Simulation summary

Compound & System & Functional & Remark & Result \\
\hline
isolated slab with 6 metal-atom layers built from bulk ferroelectric Pca21 ZrO2 in the (100) orientation & clean slab at +1.5% equibiaxial strain, polar axis along [001] & HSE06 on r2SCAN+rVV10 geometries & not checked against measurements; it may have no barrier to the lower form; only metastable; the k-mesh can miss a band edge & bulk-referenced electron affinity (average of the two surfaces) 3.00 eV \\
slab model of the tetragonal HfO2 (110) surface (P42/nmc, free-standing, 7 cation layers) & clean slab with symmetry constraints, indexed to a 3.6 × 3.6 × 5.2 Å bulk cell & HSE06 on r2SCAN+rVV10 geometries & not checked against measurements; keeps its phase only while its symmetry is held; the k-mesh can miss a band edge & bulk-referenced electron affinity (average of the two surfaces) 2.82 eV \\
isolated slab with 6 metal-atom layers built from bulk ferroelectric Pca21 Hf0.5Zr0.5O2 in the (100) orientation & c as the polar axis, Hf and Zr alternating plane by plane, 1 O removed from each face of the 26 Å² slab cell with 2 F added for each one & HSE06 on r2SCAN+rVV10 geometries & not checked against measurements; the k-mesh can miss a band edge & electron affinity (EA) based on the bulk conduction band edge, on the face with positive polarisation charge 3.29 eV; EA (bulk band edge, negative polar face) 3.49 eV \\